DFT results

* indium phosphide (InP), interstitial oxygen, net charge 0 e: r²SCAN Bader charge of one P atom 1.6 Å from the defect center 0.41 e, Bader charge of one In atom 2.1 Å from the defect center 0.99 e, Bader charge of one In atom 2.9 Å from the defect center 0.82 e, Bader charge of one P atom 3.3 Å from the defect center -0.81 e, Bader charge of one P atom 3.4 Å from the defect center -0.81 e, Bader charge of one In atom 3.4 Å from the defect center 0.79 e
* zinc-blende GaP (F-43m), interstitial P, charge -1: r²SCAN average partial charge from Bader analysis of 2 phosphorus atoms 1.1 Å away from the defect center -0.59 e, average partial charge from Bader analysis of 2 gallium atoms 2.5 Å away from the defect center 0.82 e, average partial charge from Bader analysis of 2 gallium atoms 2.8 Å away from the defect center 0.76 e, average partial charge from Bader analysis of 2 phosphorus atoms 3.6 Å away from the defect center -0.75 e, average partial charge from Bader analysis of 2 phosphorus atoms 3.9 Å away from the defect center -0.78 e, average partial charge from Bader analysis of 2 phosphorus atoms 4.0 Å away from the defect center -0.78 e
* 4H-silicon carbide (P6_3mc), complex formed by a fluorine substitutional on carbon and a phosphorus substitutional on silicon, 4H polytype, charge +2, on the C site with 4 Si at 1.89 Å and the Si site with 4 C at 1.89 to 1.90 Å, atom: P with 3 C at 1.83 to 1.87 Å, part of the defect: r²SCAN ground-state Bader charge of P 1.37 e